First-principles data

Sc₅Pd₂Ga₅ in Immm / DFT-PBEsol / V/N: 17.9 Å3/atom
zinc-blende InP in F4̄3m / the study of doping limits (r²SCAN, against HSE06's band edges) / n-type doping limit below the CBM: -0.952 eV / Fermi-level limit for hole doping, measured upward from the top of the valence band: -0.42 eV
BiSc3Te2 in Immm / r²SCAN+rVV10, Reuss's bound at 300 K / Reuss bulk modulus KR at 300 K (r2SCAN): 64.0 GPa
PtCuGe₂₄Si₃₂P₆ in P1 / DFT (r2SCAN) / calculated Eg: 0.00 eV
LiBa₁₆Cu₃₁O₃₂ in C2/m / hybrid DFT (HSE06) / calculated fundamental gap including spin–orbit effects: 2.58 eV / theoretical density: 5.83 g/cm³ / formation energy with respect to competing phases: 3 meV atom⁻¹
MgPtIn in Pnma, slab: large / RPBE / E_ads(Cl) from RPBE: -1.49 eV / RPBE Ead(OH): -1.05 eV / DFT-RPBE adsorption energy of atomic chlorine minus that of OH: -0.446 eV
Sr₂ZnS₃ in Pnma, Va_S⁰ center / DFT (r2SCAN) / change in total supercell magnetisation on introducing a vacancy: 0.00 μ_B
UO3 in Pm-3m / DFT (r2SCAN) / theoretical density: 6.69 g/cm³ / formation energy with respect to competing phases: 15 meV atom⁻¹ / cohesive energy (E_coh): 6.72 eV/atom [experimental value: density 6.69 g/cm³ (δ, cubic)]
La3MgAlS7 in P63, (11-20) surface / DFT (r2SCAN) / specific surface energy: 0.77 J/m^2
Cu₇In₈SnTe₁₆ in I4̄ / HSEsol / V/N: 30.8 Å3/atom
Ca₃Fe₁₂Ti₁₆VO₄₈ in R3 / r²SCAN+U (remark: the magnetic order is undecided) / net spin moment: 0.34 μ_B/atom
(NH₄)₈Sn(TeBr₆)₃Br₆ in Pm3̄m / HSE06+D3 / net spin moment: 0.00 μ_B/atom
Sr2Ag3Sn in Pmc21 / DFT (r2SCAN) / formation enthalpy: -0.40 eV/atom
La4Pd3Cu in Pmm2, (110) surface / DFT (r2SCAN) / specific surface energy: 0.88 J/m^2
ScZr₃N in Pm3̄m, Hᵢ center / DFT (r2SCAN) / Eb of one added H atom: 0.71 eV / partial atomic volume of a single added H atom: 0.6 Å3 / M_tot(host cell + one H atom) − M_tot(host cell): 0.00 μ_B
MgPdSi in P6₃/mmc, (101̄2) face / DFT (r2SCAN) / specific surface energy: 0.72 J/m^2